Computed values

crystal, space group, case, method, remark, result
"P42/mnm MgF2(100) on C2/m In2Ge2O7(111), fit 2", -, -, r2SCAN+rVV10 with HSE06 band edges, -, ΔEv (MgF2 relative to In2Ge2O7) -3.03 eV; ΔEc (MgF2 relative to In2Ge2O7) 2.72 eV
cubic CdS(110) with a B3 AlSb(110) overlayer, -, -, r2SCAN+rVV10, -, work of interfacial separation 1.44 J m-2; shortest interatomic distance across the interface 2.30 Å; interfacial dipole shift 0.00945 eV
Hg4InGa7O16, R-3m, carriers: electrons, "HSE06 with spin-orbit coupling where it matters, at 300 K", -, density of states effective mass for electrons mde with the HSE06 hybrid functional 0.21 m_e
orthorhombic InGaN2(010) [wurtzite (10-10)]/orthorhombic CdP2(100) junction, -, -, r2SCAN+rVV10 with HSE06 band edges, -, ΔEv (InGaN2 relative to CdP2) -0.640 eV; ΔEc (InGaN2 relative to CdP2) -1.16 eV
Pna21 ZnGeN2(100) on Pna21 ZnSiN2(100), -, -, r2SCAN+rVV10 with HSE06 band edges, -, ΔEv (ZnGeN2 relative to ZnSiN2) 0.396 eV; ΔEc (ZnGeN2 relative to ZnSiN2) -1.22 eV
HoB3, Pmc21, compare: mixture, BEEF-vdW, -, formation energy calculated with the BEEF-vdW functional -0.550 eV per atom; BEEF-vdW ensemble standard deviation of the formation energy 0.072 eV per atom; ensemble uncertainty of the reaction energy for formation from the competing phases 11 meV per atom; ensemble fraction with E < E(competing-phase mixture) 0.00 %
cubic CdTe(100)/tetragonal Ba2SnO4(001) junction, -, -, r2SCAN+rVV10 with HSE06 band edges, -, ΔEv (CdTe relative to Ba2SnO4) 1.71 eV; ΔEc (CdTe relative to Ba2SnO4) -1.43 eV
R-3m Bi4Se3(0001) on I-43m Li3NbO4(110), -, -, r2SCAN+rVV10, -, shortest interatomic distance across the interface 2.89 Å; interfacial dipole shift 0.235 eV
GaP(001) contacted by NiAl, -, -, r2SCAN, -, interfacial energy per unit area (γ_int) 1.29 J m-2
cubic Ag2MoO4(111) with a bct In(101) overlayer, -, -, r2SCAN+rVV10, -, shortest interatomic distance across the interface 2.27 Å; interfacial dipole shift -0.423 eV
anti-ThCr2Si2-type La2BiO2(101) on cubic GaP(100), -, -, r2SCAN+rVV10 with HSE06 band edges, this method failed a lab check: a barrier's change between two metals on one substrate, ΦBn 1.86 eV; ΦBp 0.353 eV
cubic SrTiO3(110) with a chalcopyrite MgGeP2(110) overlayer, -, -, r2SCAN+rVV10, -, work of interfacial separation 1.27 J m-2; shortest interatomic distance across the interface 1.90 Å; interfacial dipole shift 1.53 eV
β-Al0.5In0.25Ga1.25O3–β-Al1.5In0.25Ga0.25O3 heterointerface (substrate: β-Al1.25In0.5Ga0.25O3(−201)), -, -, a dielectric-dependent hybrid with spin–orbit coupling, -, ΔEc (β-Al1.5In0.25Ga0.25O3 relative to β-Al0.5In0.25Ga1.25O3) 0.695 eV; calculated bandgap of β-Al0.5In0.25Ga1.25O3 5.12 eV; calculated bandgap of β-Al1.5In0.25Ga0.25O3 6.17 eV
bilayer with MgAl2S4 on top of In2Se3-oct, -, -, HSE06 with r2SCAN's spin-orbit shift, "unreliable, as it has next to no gap", calculated bandgap of In2Se3-oct 1.50 eV; calculated bandgap of MgAl2S4 3.02 eV
hexagonal PbI2(0001) [4H polytype]/hexagonal MoSe2(0001) junction, -, -, r2SCAN+rVV10 with HSE06 band edges, -, ΔEv (PbI2 relative to MoSe2) -1.10 eV; ΔEc (PbI2 relative to MoSe2) -0.298 eV
Ti2CCl2/ML Sb2Te3 junction, -, -, r2SCAN+rVV10, -, ideal work of separation (unrelaxed) 0.230 J m-2; vertical distance between the monolayer and the surface 3.57 Å; contact work function 4.65 eV; vacuum level shift on adding the 2D layer 0.0421 eV